DFT results

| Formula | Space group | System | Method | Remark | Result |
|---|---|---|---|---|---|
| CoCu5Al6 | C2/m | - | PBEsol | - | volume 13 Å³ per atom |
| CsIrO2 | P-3m1 | - | r2SCAN+D3(BJ)-ATM | - | calculated band gap 1.5 eV |
| L12 TaRh3 | - | -1.2% uniaxial strain along [001] | PBEsol | - | lowest optical phonon at the zone centre (negative if imaginary) 130.3 cm⁻¹ |
| YMn2Pb2 | I4/mmm | - | HSE06 | not the ground state | bulk modulus 54 GPa |
| ordered GaP0.8As0.2 | I-4m2 | - | GFN1-xTB (tight binding) | - | lowest optical phonon at the zone centre (negative if imaginary) 60.48 cm⁻¹ |
| ZrTa3Si4Te4 | I4mm | -1.2% biaxial strain in the (001) plane | r2SCAN+D3(BJ)-ATM+SOC | - | density of states within about 0.4 eV of the Fermi level 0.347 states/eV per atom; energy relative to the unstrained cell 4.359 meV/atom; mean in-plane stress, positive in tension -2.793 GPa |
| HfTe | P-6m2 | at 8 GPa | PBEsol | - | volume 21 Å³ per atom |
| Ir3PtAl4 | Pmmm | - | r2SCAN | - | density 13.33 g/cm³; mean distance to the nearest neighbour 2.601 Å; lattice constant a 3.275 Å; lattice constant b 4.089 Å; lattice constant c 8.184 Å; mean distance from the Ir site to its first shell of neighbours 2.750 Å |